Simulation summary

crystal  space group  functional  remark  formation energy [eV atom⁻¹]
Cu₄TiS₄  I4̄2m  r²SCAN+SOC  -  -0.7
Be₅Ti  P6/mmm  DFT (PBEsol)  -  -0.2
La2FeSn  R3m  HSE06 hybrid DFT  not the ground state; doubtful: it relaxed to a cell whose proportions differ from the given one's by over 8%  -0.3
Er₂PdAg  P4/mmm  PET-OMat-S (machine-learned potential)  -  -0.6
Ba₂MgCaSe₄  P2/m  r²SCAN+D3(BJ)  -  -2.1
CsRbH4P2  Pm  RPA@r²SCAN  -  -0.3
Ca₂PdAgP₂  P6̄m2  vdW-DF-cx  -  -0.9
ZnGa₂GeN₄  I4̄2m  PET-MAD-S 1.6+D3(BJ) (machine-learned potential)  -  -0.6
InSbSeTe₂  C2/m  r²SCAN+D3(BJ)  -  -0.4
CdB₂ZrS₃O₃  P1  SCAN+rVV10  -  -1.8
Sc₂GaC  R3m  r²SCAN+SOC  -  -0.6
Cd₅HgZn₂S₈  P3m1  PET-OMAD-S (machine-learned potential)  -  -0.6
ordered Na₀.₅K₀.₅H  R3m  DFT (PBEsol)  -  -0.1
Ca₂AgCuS₄  C2/m  optB86b-vdW  doubtful: it includes the strain energy of another functional's geometry  -1.2
Ni₅Pb  Cmmm  r2SCAN meta-GGA  -  0.2
TaTiSi  I4/mmm  OFR2  -  -0.6
Ba₂ZnIn  P4/mmm  DFT (PBEsol)  -  -0.3
BaCa₂I₄Br₂  C2  DFT (PBEsol)  -  -2.0
V3PtN  Pm-3m  PET-OMAD-S (machine-learned potential)  -  -0.9
Hf₂SnPtSe₈  P3m1  r²SCAN+rVV10  -  -1.0
BaMgSF₂  P4mm  r2SCAN meta-GGA  -  -3.2
TiVMoTe6  Cm  r²SCAN+rVV10  -  -0.4
Ga₂Al₂AsSb₃  P3m1  r²SCAN+SOC  -  -0.3
PdGeTe  Pmn21  PET-MAD-S 1.6 (machine-learned potential)  -  -0.3